[RPBE ΔSCF on r2SCAN+rVV10 geometries] bare (0001)-oriented ruthenium surface, surface Ru atom (bonded to H and 9 Ru; level with the adsorbate-free surface's top heavy atom) beside intact adsorbed SiH2(NEt2)2, adsorbed at an areal density of 0.63/nm² (remark: its lab check passed, but had no case like this; at best metastable, as a reacted form is lower): core-level Ru 3d5/2 binding energy (from the Fermi level, calibrated to one measured line) = 279.66 eV, core-level Ru 3d5/2 binding-energy shift (relative to the substrate's own line) = -0.34 eV